Calculated properties

amorphous In-Ga-Zn oxide (In:Ga:Zn = 3:2:1), O atom (neighbours Ga at 1.80 Å (which has 4 O), In at 2.15 Å (6 O), In at 2.22 Å (6 O); 2.6 Å from the defect) at an O vacancy (charge 0; the missing O was bonded to 1 In, 2 Ga and 1 Zn; nearest metals Ga at 1.8 Å, In at 1.8 Å, Zn at 2.5 Å, Ga at 2.5 Å and Ga at 3.5 Å) by LAK ΔSCF on r2SCAN geometries (remark: not checked against measurements; a learned potential made the glass) → O 1s core-level binding energy shift relative to the O average in the defect-free film 0.41 eV
amorphous In-Ga-Zn oxide (In:Ga:Zn = 3:1:2), O atom (bonded to 1 In, 1 Ga and 2 Zn; 3.43 Å from the defect) at an O vacancy holding one H (charge +1; as H on metal; the missing O was bonded to 3 In and 1 Ga; nearest metals Ga at 1.9 Å, In at 2.2 Å, In at 2.3 Å, In at 2.7 Å and Zn at 3.0 Å) by LAK on r2SCAN geometries (remark: such values missed their lab check; a learned potential made the glass) → oxygen-17 quadrupolar coupling C_Q -2.48 MHz
α-cristobalite SiO2(101) slab with 4.9 single Si–OH groups per square nanometer of surface, reaction O-GaMe2* + glycol → O-GaMe(OCH2CH2OH)* + CH4 (co-reactant's ligand exchange; following O-H* + GaMe3 → O-GaMe2* + CH4; the grafted Ga is bonded to one O and one OH of the surface), lateral cell size 1.63 nm² by r2SCAN+rVV10 → ZPE contribution to Ea (from the adsorbed state) -0.19 eV, ΔZPE (separated reactants → transition state) -0.17 eV, vibrational zero-point energy of the separated products relative to the separated reactants -0.07 eV
ZrSi2 (space group Cmcm, orthorhombic), La diffusion by exchange with a vacancy, on Si's site, paired with a Si vacancy, axes c < a < b by r²SCAN (remark: not checked against measurements) → vacancy–solute binding energy, positive for attraction 2.58 eV
hexagonal La2O3 (space group P-3m1), N on O's site next to a vacancy of La, charge +4, at a 4-fold site of O, C1 symmetry, local vibrational mode: the 2nd highest of 6 by r²SCAN (remark: its lab check passed, but had no case like this) → change in harmonic vibrational frequency on ¹⁵N labelling of the ¹⁴N atom of the defect -30.6 cm^-1
SiO2 on (001)-oriented Si (structure model 2), Si dangling bond (backed by three Si, a model of the Pb1 centre) with added F near the interface, 1.1 Å from interface 2 on the Si side by r²SCAN (remark: one site in one model; shallow levels aren't counted; a lower structure may be missing) → most stable charge state over the full Si bandgap 0.00 e
SiH3SiH2 adsorbed on Si-terminated IrSi(011) (axes b < a < c) precovered with 2.5 CH2CHCH2 per nm², 1.57 nm² cell by r2SCAN+rVV10//rev-vdW-DF2 (remark: the same calculation in rev-vdW-DF2 missed its lab check on clean surfaces) → E_f (vs. SiH4(g), H2(g)) -1.79 eV
wurtzite AlN (space group P63mc, hexagonal), complex of substitutional Si on the Al site and substitutional Ti on the Al site, charge -1, spin 3/2, about C1 symmetry, nucleus: Al with 4 N at 1.80 to 1.90 Å, 3.19 Å from the atom with the most spin by PBEsol on HSE06 geometries → aluminum-27 nuclear quadrupole coupling eQV_zz/h -5.20 MHz, atomic spin population (Voronoi partitioning) 0.020 electrons
N absorbed interstitially just under the (110) surface of W, 6 N adatoms per cell (10.5 nm⁻²), the most weakly bound one moved to its preferred subsurface site no deeper than 2.15 Å while the rest remain adsorbed by RPBE on rescaled rev-vdW-DF2 geometries (remark: the same calculation in rev-vdW-DF2 missed its lab check on pure metals) → energy with respect to surface-adsorbed N 0.79 eV
ordered Hf0.5Zr0.5O2 (space group Pc, monoclinic), complex of substitutional Al on the Hf site and substitutional W on the Hf site, polar orthorhombic phase, Hf and Zr in alternate (001) planes, charge -2, spin 3/2, about C1 symmetry, nucleus: Zr with 7 O at 2.05 to 2.29 Å, 3.42 Å from the atom with the most spin by DD-PBE0 on HSE06 geometries (remark: not checked against measurements) → quadrupole interaction constant eQV_zz/h for zirconium-91 -17.1 MHz
amorphous In-Zn oxide (In:Zn = 2:1), O atom (bonded to 4 In; 3.27 Å from the defect) at an O vacancy with one H 4.4 Å away (charge -1; as H on metal; the missing O was bonded to 2 In and 2 Zn; the metals nearest to the vacant site are In at 1.8 Å, In at 2.0 Å, Zn at 2.2 Å, Zn at 3.2 Å and In at 3.5 Å) by HSE06 on r2SCAN geometries (remark: such values missed their lab check; a learned potential made the glass; the structure isn't a minimum in HSE06; it may ionize in a larger cell; metals trap two of the electrons, and in HSE06 such forms are almost never as stable as charge +1) → oxygen-17 quadrupolar coupling C_Q 1.61 MHz
adsorbed O on the stepped (211) face of Rh, weakest-bound O at 5.6 atoms/nm² (4/cell), most stable site, others still adsorbed by rev-vdW-DF2 → height of O relative to the top atomic plane of the clean surface 0.39 Å, nearest-neighbor O–Rh distance 1.94 Å, distance d_O–O to the nearest neighbouring O of the overlayer 3.73 Å, O Bader charge -0.78 e
gaseous SiCl(OH), name: chloro(hydroxo)silicon by G0W0@ωB97X-D3(BJ)//ωB97X-D3(BJ) → negative of the energy of occupied level 1 relative to vacuum, counted from the highest, degenerate levels grouped 10.2 eV, negative of the energy of occupied level 2 relative to vacuum, counted from the highest, degenerate levels grouped 12.2 eV, negative of the energy of occupied level 3 relative to vacuum, counted from the highest, degenerate levels grouped 13.7 eV, negative of the energy of occupied level 4 relative to vacuum, counted from the highest, degenerate levels grouped 13.9 eV, negative of the energy of occupied level 5 relative to vacuum, counted from the highest, degenerate levels grouped 15.9 eV, negative of the energy of occupied level 6 relative to vacuum, counted from the highest, degenerate levels grouped 19.3 eV
Si(111), with one H on each top Si atom, surface Si atom (bonded to H and 2 Si, and to Br of the adsorbate; 0.6 Å above the adsorbate-free surface's top heavy atom) beside reacted Br2 (split into 2 × Br (on Si)), coverage 0.87 per nm² by r2SCAN ΔSCF on r2SCAN+rVV10 geometries (remark: its lab check passed, but had no case like this; other products may be lower) → Si 2p3/2 binding energy (referenced to the vacuum level of the adsorbate-free surface, calibrated to one measured line) 104.91 eV, XPS chemical shift of Si 2p3/2 from the substrate component 0.92 eV, initial-state term of ΔEB(Si 2p3/2) relative to the substrate line 0.59 eV, core-hole screening contribution to the Si 2p3/2 BE shift relative to the substrate signal 0.33 eV
Si–O bond cleavage in SiF3-OSn(OH)3 (tin silicate cluster model) by H3PO4 in aqueous solution, associative attack at 1 molar etchant, with 3 more water molecules included explicitly by ωB97M-V/SMD//B3LYP-D4 (remark: this method missed its lab check; includes the metal's uptake of water; the metal may hold too few waters; forms with a further bridge, which can be much lower, were left out) → ΔG of the reactant complex vs. separated reactants (25 °C) -51.3 kJ/mol, relative Gibbs energy of TS1 (Si-O formation, 25 °C, separated reactants taken as zero) -19.9 kJ/mol, Gibbs energy change from the separated reactants to the first intermediate (adduct) at 25 °C -49.8 kJ/mol, ΔG(separated reactants → TS2) at 25 °C with 2 H transfers in TS2 -16.2 kJ/mol, relative free energy at 25 °C of the adduct formed as the second intermediate, with the sum of the isolated reactants set to zero -31.2 kJ/mol, ΔG‡ for Si-O bond formation via TS3 measured from the separated reactants at 25 °C -21.1 kJ/mol
gallium zinc oxide (amorphous, 5 Ga per 1 Zn), O atom (bonded to 3 Ga; 2.73 Å from the defect) at an O vacancy with one H 3.9 Å away (charge -1; as H on metal; the missing O was bonded to 2 Ga and 2 Zn; the metals nearest to the vacant site are Ga at 1.4 Å, Ga at 1.7 Å, Ga at 2.1 Å, Ga at 3.0 Å and Ga at 3.6 Å) by HSE06 on r2SCAN geometries (remark: such values missed their lab check; a learned potential made the glass; metals trap two of the electrons) → oxygen-17 quadrupolar coupling C_Q 6.17 MHz
gaseous YCl2(NMe2), name: dichloro(dimethylamido)yttrium by B2GP-PLYP-D3(BJ)//ωB97X-D3(BJ) (remark: not checked against measurements) → vertical IP 8.58 eV, IP_ad 7.93 eV, vertical electron affinity 0.85 eV, electron affinity E(optimized neutral) − E(optimized anion) 1.01 eV, vertical detachment energy of the anion 1.19 eV
reaction acac* → CH3C(O)CHC(CH2)O* + H* on Al/Cu-terminated η2-CuAl(001) (axes b < c < a), acac: acetylacetonate by harmonic transition-state theory on optB88-vdW//rev-vdW-DF2 (remark: the same calculation in rev-vdW-DF2 missed its lab check on barriers) → log10 of the rate constant of the forward reaction in s⁻¹ at 200 °C 5.5, log10 of the rate constant of the forward reaction in s⁻¹ at 300 °C 6.5, log10 of the rate constant of the forward reaction in s⁻¹ at 400 °C 7.2, base-10 logarithm of the per-site reverse rate constant in s⁻¹ at 300 °C and unit coverages 2.4
amorphous Al2O3 on amorphous InGaZn4O7, O atom (bonded to 3 Al at 1.73 to 1.82 Å; 3.3 Å from the defect's centre; 4.1 Å into the amorphous Al2O3 from the interface) at an O vacancy with 2 N in place of 2 O beside it (charge +5; spin moment 1 μB; 0.9 Å into the amorphous Al2O3 from the interface) in a stack by PBEsol ΔSCF on HSE06 geometries (remark: atoms' shifts narrowly missed their lab check; one small model of the interface; the mean of any spin-split line; includes a wider rearrangement of the stack; atoms move off their sites) → O 1s binding energy shift relative to the average inside the defect-free amorphous Al2O3 1.50 eV
orthorhombic PbZrO3, Ag interstitial defect, chemical potentials referenced to the elemental phases by r2SCAN with HSE06 band edges (remark: a lower state may be missing; not checked against measurements) → formation energy (EF = Eg/2) 2.31 eV, defect charge state q (EF at midgap) 1 e
clean (001)-oriented monoclinic HfO2 surface, surface Hf atom (bonded to 5 O, and to O of the adsorbate; 0.9 Å below the adsorbate-free surface's top heavy atom) beside intact adsorbed hexafluoroacetylacetone (enol), coverage = 0.95/nm2 by r2SCAN ΔSCF on r2SCAN+rVV10 geometries (remark: its lab check passed, but had no case like this; the surface is metastable, as it has a lower form; at best metastable, as a reacted form is lower; a bond of the surface opens; less sure for a transition metal in a compound) → XPS chemical shift of Hf 4f7/2 from the substrate component 0.14 eV, initial-state term of ΔEB(Hf 4f7/2) relative to the substrate line 0.02 eV, core-hole screening contribution to the Hf 4f7/2 BE shift relative to the substrate signal 0.12 eV
TiO2-terminated tetragonal SrTiO3 (001), bare before modification, with 5.0 O/nm² substituted by 2 Br each, removal of one surface atom as SrBr2(g), A = 1.21 nm² per surface cell by r2SCAN+rVV10 (remark: not checked against measurements; a rebuilt layer, which a real surface needn't reach; an upper bound) → energy required for removal at the least strongly held site found, any ligands being taken from the surface 2.78 eV
cubic rocksalt (B1) AlN with lithium and silicon substituting 4.17% and 8.33% of the cations, respectively, cell and ions relaxed to zero stress, single Al42Si4Li2N48 SQS cell by HSE06 on r2SCAN+rVV10 geometries (remark: the same calculation in r2SCAN+rVV10 missed its lab check) → total energy relative to the wurtzite structure 319.4 meV per formula unit
Ge(111) with a full monolayer of H, one bound to each top Ge atom, adsorbed product of the step Ge-H* + Hf(NMe2)4 → Ge-Hf(NMe2)3* + HNMe2, coverage = 0.80/nm2 by r2SCAN on r2SCAN+rVV10 geometries (remark: the product may have lower forms) → adsorbate-induced VL shift vs. the surface before adsorption -0.97 eV